1. half-Heusler TiFeSb, partner: sapphire(0001): a learned potential, on a structure that it relaxed and DFT didn't work of adhesion W_ad with α-Al₂O₃(0001) from a machine-learning potential (structure relaxed with that potential, not DFT) 2.54 J/m2, ratio of work of adhesion on sapphire(0001) to work of cohesion (computed and relaxed with a machine-learning potential, not DFT) 0.69